We ran PBE+D3(BJ) on ordered AlP$_{0.25}$As$_{0.5}$Sb$_{0.25}$ [R3m, #160] (uniaxially strained by +1% along [0001], zero transverse strain) and found that its calculated energy gap is 0.48 eV. When Sr2LuNi3O7 [Pmm2] is calculated with PBE+U, the V/N is 12.8 Å³/atom. We ran GGA-PBEsol on B1 TiC ([001] axis strained uniaxially by +1%) (remark: without LO-TO splitting) and found that its maximum zone-center phonon frequency (no LO-TO splitting) is 544 cm⁻¹. We ran mBJ on LiInTe$_{2}$ [R3m, #160] and found that its calculated E$_{g}$^dir is 0.696 eV. Experimentally, LiInTe2 (chalcopyrite, I-42d) has a band gap of 1.46 eV.